DFT results

With r²SCAN, we obtain for NaCuSn2 (Cmcm) a formation energy of -0.06 eV/atom. Calculations on Mg$_{2}$Pd$_{3}$Sb (#164) with r²SCAN yield a formation energy of -0.65 eV/atom. With r²SCAN, we obtain for CuZn$_{2}$AlTe$_{4}$ (#121) a formation energy of -0.50 eV/atom. With r²SCAN, we obtain for HfNi$_{2}$Si$_{2}$ (#139) a formation energy of -0.77 eV/atom. Calculations on Ni$_{15}$O$_{16}$ (#166) with r²SCAN yield a formation energy of -1.13 eV/atom. With r²SCAN, we obtain for Li$_{11}$TiP$_{5}$ (#8) a formation energy of -0.83 eV/atom. With r²SCAN, we obtain for MgRuO4 (P2/c) a formation energy of -1.60 eV/atom. With r²SCAN, we obtain for Fe2Sc2S5 (Cmc21) a formation energy of -1.28 eV/atom. Calculations on Ta3Se2 (I4/mmm) with vdW-DF-cx yield a formation energy of -0.52 eV/atom. With r²SCAN+rVV10, we obtain for RbZnScTe3 (Cmcm) a formation energy of -1.17 eV/atom. Calculations on SrAg2Sn2 (I4/mmm) with r²SCAN yield a formation energy of -0.39 eV/atom. Calculations on K$_{3}$LaTe$_{2}$O$_{9}$ (#194) with r²SCAN yield a formation energy of -1.94 eV/atom. Calculations on LiAg$_{3}$O$_{2}$ (#72) with r²SCAN yield a formation energy of -0.67 eV/atom. Calculations on 8H-barium manganite (#194) with r²SCAN+U yield a formation energy of -2.54 eV/atom. Calculations on Y$_{2}$Co$_{5}$B$_{4}$ (#69) with r²SCAN yield a formation energy of -0.45 eV/atom. Calculations on InZr$_{2}$Te$_{4}$ (#10) with r²SCAN yield a formation energy of -0.88 eV/atom. Calculations on Sc$_{2}$TaOs$_{3}$ (#65) with r²SCAN yield a formation energy of -0.55 eV/atom. With r²SCAN, we obtain for Br6IrMn (R-3, #148) a formation energy of -0.58 eV/atom. Calculations on double perovskite Ca$_{2}$InTaO$_{6}$ with r²SCAN+rVV10 yield a formation energy of -3.04 eV/atom. Calculations on Ba$_{3}$SeO$_{6}$ (#148) with r²SCANh yield a formation energy of -2.22 eV/atom. Calculations on PrPtAl (#189) with r²SCAN yield a formation energy of -1.08 eV/atom. With r²SCAN, we obtain for Sr3NiOs2O9 (P-3m1) a formation energy of -2.10 eV/atom. With r²SCAN+rVV10, we obtain for LaMoO$_{4}$ (#14) a formation energy of -2.88 eV/atom. Calculations on Li$_{2}$Sr$_{2}$Ge$_{3}$ (#63) with GGA-PBEsol yield a formation energy of -0.53 eV/atom. Calculations on V$_{8}$Sn (#139) with r²SCAN+rVV10 yield a formation energy of -0.04 eV/atom. Calculations on ThPd4 (Imma) with r²SCAN yield a formation energy of -0.81 eV/atom. With r²SCAN, we obtain for lanthanum yttrium oxide (LaYO$_{3}$) (#156) a formation energy of -3.72 eV/atom. With r²SCAN+rVV10, we obtain for Rb$_{3}$TeSe$_{2}$ (#189) a formation energy of -1.06 eV/atom. With r²SCAN, we obtain for TiVP (#62) a formation energy of -1.18 eV/atom. Calculations on Y$_{2}$Hf$_{2}$N$_{3}$ (#166) with r²SCAN yield a formation energy of -1.59 eV/atom. With r²SCAN, we obtain for KLiTe (#129) a formation energy of -1.27 eV/atom. With r²SCAN+rVV10, we obtain for ErGeH (#63) a formation energy of -0.83 eV/atom.